r2SCAN+rVV10 gives a (013̄)-oriented surface of SbPS₄ in P1̄ a surface energy σ of 0.13 J m-2. r2SCAN+rVV10 predicts that Ba₂ZnSe₃ in Pnma has a crystal elongation from the Wulff construction of 1.09, an ECS flatness of 1.051, a Wulff area fraction of the main facet family of 32 %, a ⟨γ⟩_Wulff of 0.57 J m-2, an energy of formation of a 5 nm nanocrystal of -1.754 eV atom⁻¹ and an equilibrium morphology sphericity of 0.92. r2SCAN+rVV10 predicts that Mg4Hg11NiS16 in Fmm2 has a total magnetic moment per atom of 0.00 μB/atom. RPBE gives a (111)-oriented surface of TbNiB₄ in I4/mmm a H adsorption energy (RPBE) of -0.67 eV. r2SCAN predicts that SrGa₂Ge₂ in P3̄m1 has a total magnetic moment per atom of 0.00 μB/atom. r2SCAN predicts that O3-NaVO₂ has a V/N of 10.3 Å^3/atom. r2SCAN gives Rh7Sn in Fm-3m an rms Fermi velocity of 5.04 10⁵ m/s, an a-axis plasma frequency of 6.71 eV, a b-axis plasma energy ħω_p of 6.71 eV and a plasma frequency along the c axis of 6.71 eV. r2SCAN predicts that the (001) surface of BaAu2Zn3 in C2/m has a surface energy σ of 0.59 J m-2. DD-r2SCANH with spin-orbit coupling predicts that BaZr(AsO4)2 in C2/m has a DD-r2SCANH minimum direct gap minus fundamental gap of 0.00 eV. r2SCAN predicts that Sc₁₀Pb₄C₃ in I4/mmm has a V/N of 20.0 Å^3/atom. r2SCAN gives Zr40AlSi24 in Pm (no spin) a ΔEf of -0.85 eV atom⁻¹. r2SCAN+rVV10 predicts that TlPd₂Se₃ in P3̄m1 has a mass per unit volume of 8.04 g/cc, a formation energy with respect to competing phases of -49 meV atom⁻¹ and an E_coh of 3.67 eV atom⁻¹.